Simulation summary

1. PtZnGa (space group F-43m): r²SCAN, for the best-conducting or the mean polarisation lowest plasmon energy for the most conductive or the average polarisation 14.90 eV
2. Li2Pt (space group P6/mmm): r²SCAN, from the optical spectrum Drude plasma frequency 5.97 eV